Calculated properties

With r²SCAN+rVV10, we obtain for (111)-oriented polar orthorhombic HfO2 (space group Pca2_1) between short-circuited (0001)-oriented ruthenium electrodes (8 cation planes thick, hcp Ru strained to fit the film, abrupt single-domain model, polarization counted from cubic fluorite, planes counted from the interface that the polarization points away from) (remark: not checked against measurements) an out-of-plane polar cation–anion displacement in cation layer 7 of 0.17 Å and an out-of-plane polar cation–anion displacement in cation layer 8 of 0.22 Å.

Calculations on InGaZnO4 (R3m) containing 1.4×10²¹ cm⁻³ of Br_O defects (2.78% of O sites) (Ga/Zn layer-ordered crystal, charge-neutral dopants repeated periodically, Ga_1Zn_3-coordinated Cs site, cell at the pristine-host r2SCAN lattice, spin-orbit omitted) with LAK on r²SCAN geometries (remark: not checked against measurements) yield an electron Fermi energy referenced to the conduction band edge of 1.303 eV.